Computed values

Task: estimate the optB88-vdW//r2SCAN+rVV10 result for the reaction [C2H3O2]* + CoCp(CO)2 → [C2H3O2]Co(C5H5)(CO)* + CO (CoCp(CO)2 = dicarbonyl(cyclopentadienyl)cobalt) at a full inhibitor layer of acetic acid (bound by AcOH + OH* → C2H3O2* + H2O; 3.4 per nm²) on amorphous SiO2 with 4.1 OH per nm² (1.45 nm² cell) (remark: not checked against measurements; one patch of a glass that a learned potential made; the slab has a lower form).
Answer: ΔE_rxn (separated reactants → adsorbed products) 1.00 eV and ΔE_rxn (separated reactants → separated products) 1.38 eV